Calculated properties

Compound & Symmetry & Case & Method & Remark & Result \\
\hline
beta-Si3N4 & P63/m & Mg on Si's site, with the pure elements as reservoirs & HSE06 & not checked against measurements & formation energy with Fermi level in mid gap 1.75 eV; most stable charge with Fermi level in mid gap -2 e; formation energy with Fermi level at valence band top (charge -1) 6.11 eV; formation energy with Fermi level at valence band top (charge -2) 7.52 eV \\
rutile TiO2 & P42/mnm & Sb on Ti's site, with the pure elements as reservoirs & r2SCAN with HSE06 band edges & not checked against measurements & formation energy with Fermi level in mid gap 4.74 eV; most stable charge with Fermi level in mid gap 1 e \\